Simulation summary

the reaction RhCl(CO)* → RhCl* + CO* on Si-terminated MnP-type RhSi(011) (axes b < a < c) precovered with 3.8 Cl per nm², 1.58 nm² cell
functional: r2SCAN+rVV10//rev-vdW-DF2
remark: this method puts whole depositions too far uphill
reaction energy (each species adsorbed separately): 0.30 eV

(101) face of α-cristobalite (SiO₂) bearing 4.9 single silanols (≡Si–OH) per square nanometre, reaction Mg-O-H* + SiCl4 → Mg-O-SiCl3* + HCl (next cycle's ligand exchange; following O-H* + MgCp2 → O-Mg(C5H5)* + CpH and then O-Mg(C5H5)* + H2O → O-Mg(OH)* + CpH; the grafted Mg is bonded to two O and one OH of the surface), 1.63 nm² cell
functional: HSE06-D3(BJ)//r2SCAN+rVV10 with a ωB97M-V cluster correction
remark: r2SCAN+rVV10 missed its lab check on barriers; a higher saddle may lie on the way; the starting surface has a lower form
activation barrier (from an intermediate): 0.61 eV
transition-state energy (relative to the separated reactants): -1.00 eV
reverse barrier (from an intermediate): 0.23 eV
overall barrier (largest rise from any state to a later one, desorption included): 0.80 eV

aqueous HF₂⁻ attack on the Sn-O bond joining Sn(CH₃)₂(OH) and OSn(OH)₂CH₃ in a tin-oxo resist cluster model, 3 further explicit waters, etchant at 1 mol/L, a path on which the metal first binds the new group
functional: PBE0-D3(BJ)/SMD//B3LYP-D4
remark: this method missed its lab check; the change with temperature is unreliable; the metal has fewer neighbors than in many solids, so may react far more easily than its film; the metal may hold too few waters; ωB97M-V's barriers on metals are below measured ones; forms with a further bridge, which can be much lower, were left out
log10 of the Eyring rate per bond in s⁻¹ (80 °C, 1 mol/L of etchant): 7.0

bare (001) surface of C54-TiSi₂, surface Ti atom (bonded to 8 Si, and to O of the adsorbate; 0.1 Å above the adsorbate-free surface's top heavy atom; one of 2 alike) beside intact adsorbed Si(OEt)4, coverage 0.64 per nm²
functional: PBEsol ΔSCF on r2SCAN+rVV10 geometries
remark: its lab check passed, but had no case like this; the thin slab distorts; the surface is metastable, as it has a lower form; its calibration, in a metal, may not carry over
core-level Ti 2p3/2 binding energy (from the Fermi level, calibrated to one measured line): 454.14 eV